Simulation summary

When NaPt3O6 (#65) is calculated with r2SCAN meta-GGA, the net magnetic moment μ is 0.06 μB/atom.
When ordered NiAs0.5P0.5 (#14) is calculated with r2SCAN meta-GGA, the unscreened plasma energy of the conduction electrons is 2.75 eV, the minimum unscreened plasma energy over polarizations is 2.52 eV, the energy of the lowest plasmon mode is 20.74 eV, the LSPR quality factor −ε′/ε″ (λ = 633 nm) is 0.01, the solar absorptance αs (opaque) is 42 % and the luminous transmittance of a 10 nm thick film is 22 %.
We ran r2SCAN meta-GGA on BaSr2Pd9 (#166) and found that its volume-normalised absorption cross-section of a small spherical particle in water over 400–700 nm is 18 μm²/μm³ and its volume-normalised absorption cross-section of a small spherical particle in water over 700–1350 nm is 5.9 μm²/μm³.
We ran r2SCAN meta-GGA on Sr2Au3Sn (#25) and found that its plasma energy ħω_p is 4.17 eV, its √⟨v_F²⟩ is 7.26 ×10⁵ m/s, its interconnect figure of merit ρλ is 21.7 ×10⁻¹⁶ Ω m², its lowest free-carrier plasma energy is 3.86 eV, its maximum Drude plasma frequency is 4.59 eV and its ρ × λ (best axis) is 19.1 ×10⁻¹⁶ Ω m².
When BaYMg2 (#123) is calculated with r2SCAN meta-GGA, the EFG Vzz (Mg) is -0.13 ×10²¹ V/m², the EFG asymmetry parameter η at the Mg site is 0.00, the Mg quadrupolar coupling magnitude is 0.636 MHz and the highest-frequency Mg NQR line is 0.191 MHz.
When Pd3RhO6 (#65) is calculated with r2SCAN meta-GGA, the plasma energy ħω_p is 1.73 eV, the √⟨v_F²⟩ is 2.08 ×10⁵ m/s, the interconnect figure of merit ρλ is 39.0 ×10⁻¹⁶ Ω m², the lowest free-carrier plasma energy is 1.22 eV, the maximum Drude plasma frequency is 2.21 eV and the ρ × λ (best axis) is 25.1 ×10⁻¹⁶ Ω m².
We ran HSE06 hybrid DFT on MnRhPuO6 (#15) and found that its theoretical band-gap energy is 1.26 eV.
When ScZrIn2 (#123) is calculated with r2SCAN meta-GGA, the real part of the relative permittivity at 633 nm is 5.1 and the imaginary part of the dielectric function at 633 nm is 17.
We ran r2SCAN meta-GGA on Cs2SrNpO6 (#225) and found that its local magnetic moment on O is 0.15 μ_B.
We ran r2SCAN+rVV10 shifted to the HSE06 gap on Fr4RuO4 (#87) and found that its static refractive index n(0) is 2.07, its electronic part of the relative permittivity (εel) is 4.28, its refractive index n (λ = 589 nm) is 2.19, its long-wavelength birefringence is 0.216, its birefringence Δn at 589 nm is 0.267 and its direct absorption edge (α = 1 μm⁻¹) is 2.77 eV.
When PbAcO2Cl (I4mm) is calculated with r2SCAN+rVV10, the hole effective mass mh* in the (001) plane is 1.5 m_e and the m*h,∥c is 1.9 m_e.
We ran r2SCAN meta-GGA on Ag2AuPS4 (#42) and found that its mean Bader charge on silver atoms is 0.48 e, its mean Bader charge on gold atoms is 0.19 e, its mean Bader charge on phosphorus atoms is 1.51 e and its mean Bader charge on sulfur atoms is -0.67 e.